Calculated properties

r2SCAN-D4/SMD//B3LYP-D4 with no outer waters and a literature proton hydration energy run on ionization of [AlF(H2O)5]²⁺ in water to H⁺ and the conjugate base [AlF(OH)(H2O)4]⁺ (remark: the same calculation in ωB97M-V/SMD missed its lab check; the method's mean absolute error on like measurements is 4.0 log units) finished: negative base-10 logarithm of the acid dissociation constant at 25 °C = 0.4
scalar-relativistic PBE0 run on O–In pair (neutral atoms, isolated), lowest electronic state found, head-on collision, by centre-of-mass energy (remark: not checked against measurements) finished: apsis of the collision at 1000 eV = 0.4634 angstrom, apsis of the collision at 3000 eV = 0.2993 angstrom